DFT results

[HSE06] NbP2S8 (space group P-4n2): calculated smallest direct band-gap energy E_g,dir = 2.49 eV, calculated band gap in the presence of spin-orbit coupling = 2.47 eV
[r²SCAN+U] BaMnPuO6 (space group P-31c): calculated smallest direct band-gap energy E_g,dir = 1.40 eV, calculated band gap in the presence of spin-orbit coupling = 1.25 eV
[r²SCAN+rVV10] NaBaBSe3 (space group C2/m): calculated smallest direct band-gap energy E_g,dir = 2.31 eV
[HSE06] Na3PO4·3H2O (space group R3): calculated smallest direct band-gap energy E_g,dir = 6.78 eV, calculated band gap in the presence of spin-orbit coupling = 6.59 eV
[HSE06] LiMn2P3O10 (space group P2_1/m): calculated smallest direct band-gap energy E_g,dir = 5.67 eV
[HSE06] Rb2NiAs2 (space group Cmcm): calculated smallest direct band-gap energy E_g,dir = 1.60 eV, calculated band gap in the presence of spin-orbit coupling = 1.56 eV
[HSE06] LiPaICl4 (space group C2/m): calculated smallest direct band-gap energy E_g,dir = 3.01 eV
[HSE06] Tm2HgSe4 (space group Fd-3m) (remark: 4f levels left out): calculated smallest direct band-gap energy E_g,dir = 0.61 eV
[HSE06] Ba3Sb2S7 (space group C2/c): calculated smallest direct band-gap energy E_g,dir = 2.84 eV, calculated band gap in the presence of spin-orbit coupling = 2.76 eV, calculated direct band gap with SOC = 2.83 eV
[HSE06] BaTa(BF4)F6 (space group P2/c): calculated smallest direct band-gap energy E_g,dir = 8.25 eV, calculated band gap in the presence of spin-orbit coupling = 8.15 eV, calculated direct band gap with SOC = 8.15 eV
[HSE06] US2I2 (space group C2/m): calculated smallest direct band-gap energy E_g,dir = 2.70 eV
[HSE06] Y2CoGeO6 (space group P21/c): calculated smallest direct band-gap energy E_g,dir = 4.42 eV
[HSE06] Bi2SnS4 (space group Pnma): calculated smallest direct band-gap energy E_g,dir = 1.13 eV, calculated band gap in the presence of spin-orbit coupling = 0.68 eV, calculated direct band gap with SOC = 0.75 eV; vs measured: Bi2SnS4 (hexagonal): band gap 0.54 eV
[r2SCAN] potassium hexafluorostannate (space group P-3m1): calculated smallest direct band-gap energy E_g,dir = 6.43 eV, calculated band gap in the presence of spin-orbit coupling = 6.43 eV
[HSE06] RbGaGeSe3 (space group Cmcm): calculated smallest direct band-gap energy E_g,dir = 1.39 eV, calculated band gap in the presence of spin-orbit coupling = 1.00 eV
[HSE06] V3O4F2 (space group P2_1): calculated smallest direct band-gap energy E_g,dir = 1.44 eV
[HSE06] La2CdPdO6 (space group P21/c): calculated smallest direct band-gap energy E_g,dir = 2.95 eV, calculated band gap in the presence of spin-orbit coupling = 2.91 eV
[HSE06] CaYAgTe3 (space group Cmcm): calculated smallest direct band-gap energy E_g,dir = 1.61 eV, calculated band gap in the presence of spin-orbit coupling = 1.10 eV, calculated direct band gap with SOC = 1.37 eV
[HSE06] K2Be(SeO4)2·2H2O (space group P2_1/c): calculated smallest direct band-gap energy E_g,dir = 6.01 eV, calculated band gap in the presence of spin-orbit coupling = 6.01 eV
[HSE06] K2PmInCl6 (space group R3) (remark: 4f levels left out): calculated smallest direct band-gap energy E_g,dir = 4.48 eV
[HSE06] AuCr3O8 (space group C2/m): calculated smallest direct band-gap energy E_g,dir = 2.27 eV, calculated band gap in the presence of spin-orbit coupling = 2.11 eV
[HSE06] Sc4CON2 (space group I4/mmm): calculated smallest direct band-gap energy E_g,dir = 0.21 eV, calculated band gap in the presence of spin-orbit coupling = 0.21 eV, calculated direct band gap with SOC = 0.21 eV
[HSE06] C16H20N10O8Zn (space group P-1): calculated smallest direct band-gap energy E_g,dir = 4.55 eV, calculated band gap in the presence of spin-orbit coupling = 4.51 eV
[GW (G0W0 from r²SCAN)] SrVTeO6 (space group P312): calculated smallest direct band-gap energy E_g,dir = 2.24 eV, calculated band gap in the presence of spin-orbit coupling = 2.18 eV, QP renormalization factor Z_VBM = 0.69, quasiparticle weight at the conduction band minimum = 0.69